First-principles data

melt-quenched W2C film of about 10 Å thickness between two fcc Rh(111) crystals, most stable of 3 small sampled cells, bottom-to-top order, close-packed rows aligned, the two electrodes aligned by r²SCAN (remark: this method missed its lab check; a learned potential made the glass; it has moments that may be an artifact) => rigid work of separation (at the weakest rigid cut) 3.69 J/m², relaxed work of separation (at the weakest rigid cut) 3.13 J/m², rigid work of separation (between the lower Rh and the W2C) 5.50 J/m², rigid work of separation (between the W2C and the upper Rh) 5.30 J/m²
melt-quenched TiN film of about 15 Å thickness between two fcc Cu(111) crystals, energetically lowest of 3 small configurations, bottom layer first, close-packed directions parallel, twinned leads by r²SCAN (remark: this method missed its lab check; a learned potential made the glass; the film is partly ordered) => rigid work of separation (at the weakest rigid cut) 2.39 J/m², relaxed work of separation (at the weakest rigid cut) 1.93 J/m², rigid work of separation (between the lower Cu and the TiN) 2.39 J/m², rigid work of separation (between the TiN and the upper Cu) 2.54 J/m²
melt-quenched TaN film of about 10 Å thickness between two fcc Cu(111) crystals, most stable of 3 small sampled cells, bottom-to-top order, close-packed rows aligned, the two electrodes aligned by PBEsol (remark: the same calculation in r2SCAN missed its lab check; a learned potential made the glass) => rigid work of separation (at the weakest rigid cut) 2.88 J/m², relaxed work of separation (at the weakest rigid cut) 2.34 J/m², rigid work of separation (between the lower Cu and the TaN) 3.92 J/m², rigid work of separation (between the TaN and the upper Cu) 2.88 J/m²
Ru/a-Ta2ON/Ru junction with an approximately 10 Å film of melt-quenched Ta2ON between hcp Ru(0001) slabs, lowest-energy of 3 small samples, layers listed bottom to top, close-packed rows parallel by PBEsol (remark: the same calculation in r2SCAN missed its lab check; a learned potential made the glass) => rigid work of separation (at the weakest rigid cut) 3.52 J/m², relaxed work of separation (at the weakest rigid cut) 2.32 J/m², rigid work of separation (between the lower Ru and the Ta2ON) 6.46 J/m², rigid work of separation (between the Ta2ON and the upper Ru) 5.95 J/m²
the Si-terminated fluorite CoSi2(111) / about 5 Å of melt-quenched TaN / Si-terminated fluorite CoSi2(111) junction, the lowest in energy of 3 small samples, listed from the bottom up, close-packed rows parallel, the two leads aligned by r²SCAN (remark: this method missed its lab check; a learned potential made the glass; the film has reacted with the leads) => rigid work of separation (at the weakest rigid cut) 3.37 J/m², relaxed work of separation (at the weakest rigid cut) 2.41 J/m², rigid work of separation (between the lower CoSi2 and the TaN) 3.37 J/m², rigid work of separation (between the TaN and the upper CoSi2) 4.10 J/m²
melt-quenched TiN film of about 5 Å thickness between two fcc Rh(111) crystals, most stable of 3 small sampled cells, bottom-to-top order, close-packed rows aligned, the two electrodes aligned by r²SCAN (remark: this method missed its lab check; a learned potential made the glass; the film has reacted with the leads) => rigid work of separation (at the weakest rigid cut) 3.39 J/m², relaxed work of separation (at the weakest rigid cut) 2.52 J/m², rigid work of separation (between the lower Rh and the TiN) 4.56 J/m², rigid work of separation (between the TiN and the upper Rh) 3.39 J/m²
Si-terminated fluorite NiSi2(111) / about 10 Å of melt-quenched TiN / Si-terminated fluorite NiSi2(111) junction, energetically lowest of 3 small configurations, bottom layer first, close-packed directions parallel, twinned leads by PBEsol (remark: the same calculation in r2SCAN missed its lab check; a learned potential made the glass) => rigid work of separation (at the weakest rigid cut) 2.58 J/m², relaxed work of separation (at the weakest rigid cut) 2.35 J/m², rigid work of separation (between the lower NiSi2 and the TiN) 2.86 J/m², rigid work of separation (between the TiN and the upper NiSi2) 3.14 J/m²
CsCl-type NiAl(110) / about 10 Å of melt-quenched W2N / CsCl-type NiAl(110) junction, lowest-energy of 3 small samples, layers listed bottom to top, close-packed rows parallel by r²SCAN (remark: this method missed its lab check; a learned potential made the glass; the film has reacted with the leads) => rigid work of separation (at the weakest rigid cut) 3.12 J/m², relaxed work of separation (at the weakest rigid cut) 1.86 J/m², rigid work of separation (between the lower NiAl and the W2N) 3.12 J/m², rigid work of separation (between the W2N and the upper NiAl) 4.27 J/m²
CsCl-type RuAl(110) / about 10 Å of melt-quenched TaN / CsCl-type RuAl(110) junction, lowest-energy of 3 small samples, layers listed bottom to top, close-packed rows parallel by RPBE (remark: the same calculation in r2SCAN missed its lab check; a learned potential made the glass) => rigid work of separation (at the weakest rigid cut) 3.51 J/m², relaxed work of separation (at the weakest rigid cut) 3.34 J/m², rigid work of separation (between the lower RuAl and the TaN) 4.34 J/m², rigid work of separation (between the TaN and the upper RuAl) 4.00 J/m²
hexagonal carbon (space group P63/mmc, No. 194), cleavage along the (10-10) plane, graphitic phase, cleaved through an atomic plane whose atoms are divided between the two surfaces by optB88-vdW on rescaled r2SCAN+rVV10 geometries (remark: not checked against measurements; this cut was chosen for its relaxed work, and a flat one may break fewer bonds) => rigid work of separation (both faces together, unrelaxed) 12.15 J/m², peak traction (in rigid separation, estimated at r2SCAN+rVV10's peak opening) 104.4 GPa
CsCl-type NiAl(110) / about 10 Å of melt-quenched W2C / CsCl-type NiAl(110) junction, lowest-energy of 3 small samples, layers listed bottom to top, close-packed rows parallel by RPBE (remark: the same calculation in r2SCAN missed its lab check; a learned potential made the glass; the film is partly ordered) => rigid work of separation (at the weakest rigid cut) 2.82 J/m², relaxed work of separation (at the weakest rigid cut) 2.61 J/m², rigid work of separation (between the lower NiAl and the W2C) 3.62 J/m², rigid work of separation (between the W2C and the upper NiAl) 2.97 J/m²
bcc Mo(110) / about 7 Å of melt-quenched MoO2 / hcp Ru(0001) junction, the lowest in energy of 3 small samples, listed from the bottom up, matched at 14:15 surface cells, strained by up to 1.4%, each crystal's close-packed rows turned from the last one's by 11° by PBEsol (remark: the same calculation in r2SCAN missed its lab check; a learned potential made the glass; the film has reacted with the leads) => rigid work of separation (at the weakest rigid cut) 2.26 J/m², relaxed work of separation (at the weakest rigid cut) 0.88 J/m², rigid work of separation (between the lower Mo and the MoO2) 8.19 J/m², rigid work of separation (between the MoO2 and the upper Ru) 5.15 J/m²
PbS (space group Fm-3m), cleavage on the (100) plane, cut between atomic planes 2.99 Å apart, with Pb and S outermost on both sides by r2SCAN+rVV10 on r2SCAN geometries (remark: not checked against measurements) => rigid work of separation (both faces together, unrelaxed) 0.919 J/m², peak traction (in rigid separation, estimated at r2SCAN's peak opening) 5.63 GPa
hexagonal silicon carbide (space group P63mc, No. 186), cleavage along the (01-12) plane, polytype 4H, one plane's atoms split between the two cleavage faces, C termination on each by PBEsol on rescaled r2SCAN geometries (remark: not checked against measurements; may depend on the slab's thickness; this cut was chosen for its relaxed work, and a flat one may break fewer bonds) => rigid work of separation (both faces together, unrelaxed) 9.32 J/m²
cubic tantalum carbide (space group Fm-3m, No. 225), cleavage along the (110) plane, both surfaces Ta–C terminated, initial interplanar distance 1.58 Å at the cleavage plane by RPBE on rescaled r2SCAN geometries (remark: not checked against measurements; may be of another magnetic state) => rigid work of separation (both faces together, unrelaxed) 6.88 J/m², peak traction (in rigid separation, estimated at r2SCAN's peak opening) 48.3 GPa
Mo/W2N/Mo trilayer of bcc Mo(110) and approximately 10 Å of W2N quenched from the melt, mean across 3 small structures, listed from the bottom, parallel close-packed rows by r²SCAN (remark: this method missed its lab check; a learned potential made the glass; the film has reacted with the leads) => rigid work of separation (at the weakest rigid cut) 5.05 J/m², relaxed work of separation (at the weakest rigid cut) 3.50 J/m²
Mo/Ti2ON/Mo trilayer of bcc Mo(110) and approximately 10 Å of Ti2ON quenched from the melt, lowest-energy of 3 small samples, layers listed bottom to top, close-packed rows parallel by r²SCAN (remark: this method missed its lab check; a learned potential made the glass) => rigid work of separation (at the weakest rigid cut) 4.35 J/m², relaxed work of separation (at the weakest rigid cut) 3.74 J/m², rigid work of separation (between the lower Mo and the Ti2ON) 4.52 J/m², rigid work of separation (between the Ti2ON and the upper Mo) 4.35 J/m²